| formula | symmetry | case | theory | remark | result |
|---|---|---|---|---|---|
| non-crystalline Si3N4 with 4.3 surface NH2 and 4.3 surface NH per square nanometer | - | MoO2Cl2 adsorbed on a full inhibitor layer of hexafluoroacetylacetone (enol) (bound by Hhfac + NH2* → C5HO2F6* + NH3; 1.7 per nm²), 1.16 nm² supercell, gas pressure 10 Pa | transition-state theory on rev-vdW-DF2//r²SCAN+rVV10 | not checked against measurements; one patch of a glass that a learned potential made; the slab has a lower form; with estimated vibrations | log10 of the equilibrium fractional coverage by the intact molecule, ignoring reactions (400 °C) -10.9 |
| 50 cat.% Zr-doped tetragonal HfO2 (P42/nmc), dopants filling adjacent cation planes in turn normal to the polar-phase c axis | - | σ = 0, Hf16Zr16O64 supercell | PBEsol | - | shortest edge of the pseudocubic cell 5.057 Å; middle edge of the pseudocubic cell 5.057 Å; longest edge of the pseudocubic cell 5.173 Å |
| amorphous phase of In-Ga-Zn-O with 2:1:1 cation stoichiometry | - | O atom (bonded to 2 In and 1 Ga; 3.58 Å from the defect) at an O vacancy (charge +2; the missing O was bonded to 1 In, 1 Ga and 2 Zn; nearest metals Zn at 1.9 Å, Ga at 2.0 Å, In at 2.0 Å, Zn at 2.7 Å and Zn at 3.7 Å) | HSE06 on r²SCAN geometries | such values missed their lab check; a learned potential made the glass; includes a lasting rearrangement of the glass | quadrupole coupling C_Q of ¹⁷O 3.47 MHz |
| Ag 4-mer on clean Ge(100) reconstructed p(2×2) with buckled dimers | - | lowest-energy geometry found, no chemical reaction with the support | r²SCAN+rVV10 | this method missed its lab check | energy per atom relative to the bulk metal 0.48 eV; binding energy per atom against free atoms (positive if bound) 2.69 eV; energy to split into adsorbed clusters of 2 and 2 atoms 0.58 eV |
| 6-cation-layer rutile (P42/mnm) SnO2(100) slab in vacuum | - | double-sided adsorption, 2 HCl per side per (2×1) cell of 30 Å² | r²SCAN on r²SCAN+rVV10 geometries | not checked against measurements | surface energy (mean of both faces, relative to the crystal and free HCl at 0 K) -0.35 J/m2; energy relative to the bulk rutile (P42/mnm) phase and free HCl at 0 K -109.5 meV per cation; energy change from the bare film (per HCl taken up, negative if favorable) -1.706 eV |
| perovskite polymorph of BaZrO3 | - | unstressed I4/mcm structure, pseudo-cubic axes ordered a ≤ b ≤ c | PBEsol | its symmetry isn't settled | lattice constant a 4.171 Å; lattice constant b 4.172 Å; lattice constant c 4.191 Å; volume per formula unit 72.93 Å³ |
| melt-quenched amorphous InGaZnO4 (quench rate 3 K/ps) | - | O atom (bonded to 2 In, 1 Ga and 1 Zn; 2.97 Å from the defect) at an O vacancy holding one H (charge -1; as H on metal; the missing O was bonded to 2 In and 1 Ga; nearest metals Ga at 1.7 Å, In at 1.8 Å, In at 2.2 Å, Ga at 3.3 Å and Zn at 3.5 Å) | LAK on r²SCAN geometries | such values missed their lab check; a learned potential made the glass; it may ionize in a larger cell; metals trap two of the electrons, and in HSE06 such forms are almost never as stable as charge +1; the sign means little, as η is near 1 | quadrupole coupling C_Q of ¹⁷O -2.43 MHz |
| amorphous In-Ga-Zn oxide (In:Ga:Zn = 1:3:2) | - | Ga atom (bonded to 4 O; 3.98 Å from the defect) at interstitial H (charge -1; as H on metal; nearest metals Ga at 1.5 Å, Zn at 2.5 Å, In at 2.5 Å, Ga at 3.0 Å and Zn at 3.4 Å) | HSE06 on r²SCAN geometries | such values missed their lab check; a learned potential made the glass; usually not the lowest form at this charge | quadrupole coupling C_Q of ⁷¹Ga -16.1 MHz |
| α-quartz silicon dioxide | P3221 | P_Si defect, μ_tot(q = +1) = 0 μB, μ_tot(q = 0) = 1 μB | DD-r²SCAN | one charge is never the lowest (negative U); the carrier changes its orbital on the way; from an extrapolated curve; such barriers missed their lab check, and real ones can be far lower | classical capture barrier from the configuration-coordinate curves (electron capture at charge +1) 0.31 eV; Marcus capture barrier (electron capture at charge +1) 0.24 eV; Marcus capture barrier (hole capture at charge 0) 0.85 eV |
| charge-compensated La/Sc co-doped polar orthorhombic Hf0.5Zr0.5O2 (Pca2_1) with La on 6.25% and Sc on 6.25% of cation sites and vacancies on 3.12% of O sites | - | zero pressure, one Hf14Zr14La2Sc2O62 SQS | r²SCAN+rVV10 | the polar phase is strongly distorted | mean Born effective charge of La 4.22 e; mean Born effective charge of Hf 5.19 e; mean Born effective charge of Zr 5.29 e; mean Born effective charge of Sc 3.99 e; mean Born effective charge of O -2.63 e |
| IrCl(PF3)(g) dissociating to IrCl(g) and PF3(g) | - | - | CCSD(T)//ωB97X-D3(BJ) | not checked against measurements | bond dissociation energy at 0 K 2.44 eV |
| amorphous TiO2 | - | reaction Ti-O + NH3 → Ti-NH2 + H-O of one molecule with one Ti-O bond, at one 2.02 Å bond picked as typical, with the attacked Ti bonded to 6 O, and the leaving O to 3 Ti at angles of 109° and 129° to the bond | rev-vdW-DF2 on r²SCAN+rVV10 geometries | not checked against measurements; a learned potential made the glass; other bonds change too; the search is unsure in glasses with a metal | energy of the molecule beside the bond before it reacts (relative to the free gas and the empty glass) 1.56 eV |
| dissociative ionization of gaseous CBr3 into CBr2 + Br⁺ + 2 e⁻ by electron impact | - | - | B2GP-PLYP-D3(BJ)//ωB97X-D3(BJ) | not checked against measurements | thermochemical threshold energy at 0 K 14.03 eV |
| polar orthorhombic (Pca21) Hf0.5Zr0.5O2 | - | (001) film at +2% biaxial strain, one quasi-random Hf16Zr16O64 cell, uniform polarization reversal with the polar and spacer layers swapping roles | LDA | the same calculation in r2SCAN+rVV10 missed its lab check; real films switch at far lower fields | intrinsic coercive field from the path's steepest slope (forward) 37.1 MV/cm; intrinsic coercive field from the path's steepest slope (backward) 34.2 MV/cm |
| one Ir atom on a freestanding ML h-BN membrane with a double-vacancy (DV) defect | - | - | rev-vdW-DF2 on r²SCAN+rVV10 geometries | not checked against measurements; leaving the opening costs more | barrier to pass through the sheet from where it lands 0.74 eV |
| grain boundary diffusion of H along the Σ3(112)[1-10] symmetric tilt boundary of fcc Rh | - | - | PBEsol | the same calculation in r2SCAN missed its lab check | segregation energy from its most stable site in bulk Rh (negative if bound) -0.25 eV |
| AlF on the (110) surface of molybdenum | - | - | r²SCAN+rVV10//rev-vdW-DF2 | the same calculation in rev-vdW-DF2 missed its lab check on binding energies | harmonic free energy of adsorption at 10 Pa (200 °C) -1.89 eV; harmonic free energy of adsorption at 10 Pa (300 °C) -1.66 eV; harmonic free energy of adsorption at 10 Pa (400 °C) -1.44 eV |
| gas-phase ion-pair formation e⁻ + SiMe2Et → SiMe2⁻ + C2H5⁺ + e⁻ | - | - | ωB97M-V//ωB97X-D3(BJ) | not checked against measurements | thermochemical threshold energy at 0 K 10.06 eV |
| N2H4 on the bare Ta-terminated θ-TaN(0001) surface | - | coverage 1.12 per nm², reacted: split into 2 × NH2 (on Ta), 1 N-N bond opened | vdW-DF2 | the same calculation in r2SCAN+rVV10 missed its lab check; the surface is metastable, as it has a lower form; other products may be lower | reactive adsorption energy from the gas (negative if exothermic) -4.94 eV |
| cobalt | Fm-3m | freestanding 1.21-nm-thick (100)-oriented thin film, at 300 K, for charge transport in the [001] direction in a slab of 7 atomic planes | r²SCAN on rescaled PBEsol geometries | not checked against measurements | ballistic conductance per width 19.2 G₀/nm; ballistic conductance per cross-sectional area 1.21 ×10¹⁵ S/m²; ratio to the bulk's ballistic conductance per area 0.961; ratio to the bulk's conductivity (at the same constant relaxation time) 0.924; share of the ballistic conductance in the majority spin channel 43 % |
| InAl7N8 | Cm | P on In's site, an ordered alloy | DD-RSH-CAM | a further charge may be stable | highest stable charge 2 e; lowest stable charge 0.00 e |
| layered Ruddlesden-Popper perovskite Sr2TiO4 | - | biaxially strained (001) film, ε = +2%, space group I4/mmm | r²SCAN+rVV10 | not checked against measurements | share of O in the valence band edge 0.98; share of Ti in the conduction band edge 0.95 |
| hydroxylated m-ZrO2(-111), bridging OH coverage 4.5 nm⁻² | - | H2O adsorbed on a full inhibitor layer of 3-hexyne (bound by hexyne + H* → C6H11*; 3.0 per nm²), 1.33 nm² supercell, gas pressure 10 Pa | transition-state theory on optB88-vdW//r²SCAN+rVV10 | r2SCAN+rVV10 missed its lab check on layers' densities and losses | log10 of the equilibrium fractional coverage by the intact molecule, ignoring reactions (250 °C) -1.7 |
| a-Ti5Si3 | - | structure obtained by quenching the liquid | PBEsol | a learned potential made the glass | density of states at the Fermi level 0.88 states/(eV atom); energy above the P63/mcm crystal 0.278 eV/atom |